{"compound": "monoclinic TlK3Sr2O4", "space_group": "Cm, No. 8", "method": "HSE06+D3(BJ)", "remark": "doubtful: it includes the strain energy of another functional's geometry", "formation energy referenced to the R-3m phases of SrTl2O2 and SrK2O2 [meV per atom]": -102.4}